Simulation summary

SrCa7Ge16O40 (Cm) | r2SCANh | volume 10.8 Å³ per atom